DFT results

| crystal | symmetry | method | m(U) [Bohr magnetons] |
|---|---|---|---|
| monoclinic Tl$_{2}$USnSe$_{4}$ | P2/m, monoclinic | r²SCAN+rVV10 | 2.02 |